Calculated properties

formula; symmetry; case; method; remark; result
HfVSi2O7; C2, #5; neutral oxygen-site vacancy (v_O) (site 2 of 4), simulation box of 33 atoms; AK13; -; "total spin moment per cell 8.999 μB; largest local spin magnetic moment μ_spin 2.772 μB"
AlB2-type titanium diboride; -; substitutional iridium on the titanium site (IrTi), 1-in-8 replacement; HSE; -; density of states within about 0.4 eV of the Fermi energy 0.185 states/eV per atom
Ag5Se; P-62m, #189; (10-10) facet, d_slab = 17.5 Å; r²SCAN; -; density of states within about 0.2 eV of the Fermi energy 0.244 states/eV per atom
ZrCd; P4/nmm; (110) surface, 4.3 Å film; HSE; -; calculated bandgap energy 0.00 eV
Hf4NbCN4; Cm; neutral Nb-on-Hf antisite (site 4 of 4), 30-atom cell, from the pure elements; GGA-PBEsol; -; defect formation enthalpy ΔHf 1.18 eV
phi-Mn3Al10; -; -; PBEsol+DMFT; -; "long-time d-shell moment in the paramagnet (maximum over sites) 0.993 μB; highest instantaneous on-site magnetic moment of the d electrons 2.142 μB"
TiTaCo2; P4/mmm, #123; -; GGA-PBEsol; without LO-TO splitting; highest optical phonon frequency at Γ 282 cm-1
NbOsSb; F-43m, #216; neutral antisite osmium on the antimony sublattice (OsSb), simulation box of 24 atoms; r2SCAN+SOC; -; "total spin moment per cell 0.986 μB; largest local spin magnetic moment μ_spin 0.426 μB; maximum absolute m_orb over all atomic sites 0.069 μB"
YZrGe; P4/nmm, #129; (100) facet, d_slab = 12.4 Å; HSE; -; calculated bandgap energy 0.00 eV
ZrRhPdAl; I-4m2; (100) surface, 6.2 Å film; SCAN+rVV10; -; calculated bandgap energy 0.00 eV
Ca3Ir2Ga; R-3c; -; HSE; -; density of states within about 0.4 eV of the Fermi energy 0.416 states/eV per atom
NbRh2Al3; P4/mmm, #123; (110) facet, d_slab = 4.2 Å; r²SCAN; -; "mean nearest-neighbour (NN) spacing 2.542 angstrom; separation of the film's two opposite outermost atomic planes 2.122 angstrom; shortest interatomic distance 2.489 angstrom"
CuAlGe; F-43m, #216; (110) facet, d_slab = 6.1 Å; TM; -; work function φ 4.66 eV
Pd3AuBi2Sb6; R-3; (0001) surface, 11.1 Å film; r2SCAN+SOC; doubtful: it includes the strain energy of another functional's geometry; surface energy γ 0.77 J m⁻²
BaBr2F8; I-4; neutral Ba vacancy (12-fold site), 44-atom cell; rMS-RPBEl; doubtful; "total spin moment per cell 0.422 μB; largest local spin magnetic moment μ_spin 0.042 μB"
MgAu2AgAl2; P-3m1, #164; -; PET-MAD-S 1.6 (machine-learned potential); -; volume per atom 16.9 Å^3/atom
BaPdZn2; Cmcm; -; HSE; -; calculated bandgap energy 0.00 eV
BaVF6; R-3; -; r2SCAN+SOC; -; "largest local spin magnetic moment μ_spin 0.960 μB; maximum absolute m_orb over all atomic sites 0.002 μB"
scheelite-type SrMoO4; I41/a; Ag substituting for Mo, 1 in 4; r²SCAN; -; "total spin moment per cell 3 μB; largest local spin magnetic moment μ_spin 0.695 μB"
SrRuOsO6; P312; (11-20) surface, 10.5 Å film; GGA-PBEsol; -; "mean nearest-neighbour (NN) spacing 1.927 angstrom; separation of the film's two opposite outermost atomic planes 10.31 angstrom; shortest interatomic distance 1.709 angstrom"
CoPdAu2In; P3m1; neutral In vacancy, 30-atom cell, from the pure elements; OFR2; doubtful: it includes the strain energy of another functional's geometry; defect formation enthalpy ΔHf 2.24 eV
RhCo2Ni; P3m1, #156; (11-20) facet, d_slab = 3.8 Å; GGA-PBEsol; -; surface energy γ 2.74 J m⁻²
Pd6NiAg; P4/mmm, #123; neutral silver-site vacancy (VAg), 32-atom supercell, referenced to the pure elements; HSE; doubtful: it includes the strain energy of another functional's geometry; defect formation enthalpy ΔHf 1.34 eV
Ba2CaCr2O6; I4/mmm, #139; neutral chromium-site vacancy (VCr), 44-atom supercell, referenced to the pure elements; HSE; -; defect formation enthalpy ΔHf 4.19 eV